Computed values

Crystal	Symmetry	Functional	Remark	Elastic Debye temperature [K]
trigonal CsRbCd2P2	No. 164	PBEsol	-	222.8
monoclinic PdPt4Te	No. 8	PET-OMat-S (machine-learned potential)	-	171.7
monoclinic Sc5GeS5	No. 12	PBEsol	-	490.8
Sc3MoN4	P2/c	PBEsol	-	828.9
monoclinic BaCaCuO3	No. 12	PBEsol	-	415.7
orthorhombic LaScHfPt2	No. 22	PBEsol	-	193.9
orthorhombic Fe4Pd2Pt3	No. 42	MACE-MPA-0 (machine-learned potential)	-	332.7
rhombohedral LaYGeSe	No. 160	PBEsol	-	273.7
NbRhAs	Pnma	PET-MAD-S 1.6 (machine-learned potential)	-	334.1
monoclinic Zr4BTe4	No. 12	PBEsol	-	304.5
rhombohedral CsKO8BrCl	No. 160	HSE06	-	154.6
cubic Ge4Te3Se	No. 221	LDA	-	311.9
monoclinic Sr2Ni6Sn	No. 12	PET-OMat-S (machine-learned potential)	-	253.8
BaSrTlInI6	R3	SevenNet-l3i5 (machine-learned potential)	-	65.10
orthorhombic HfTi5In6	No. 71	PBEsol	-	341.3
tetragonal BaSrFe4Se8	No. 83	SevenNet-0 (machine-learned potential)	not the ground state	150.1
orthorhombic AuSn4Sb3	No. 31	PBEsol	-	148.1
rhombohedral Ba3Ag7In2	No. 166	r2SCAN	-	142.0
orthorhombic cesium lead bromide (CsPbBr3)	No. 63	PBEsol	-	114.5
cubic Ta4NiPt3Si4	No. 215	PET-OMat-S (machine-learned potential)	-	175.1
monoclinic Zr3Sc5Pb8	No. 8	PET-OMAD-S (machine-learned potential)	-	181.0
orthorhombic Zr2CrTi2Mn	No. 63	PET-OMat-S (machine-learned potential)	-	225.9
MgZn5STe5	Pm	SevenNet-l3i5+D3(BJ) (machine-learned potential)	-	204.2
orthorhombic Sc4TaP5	No. 71	MACE-MPA-0 (machine-learned potential)	-	525.2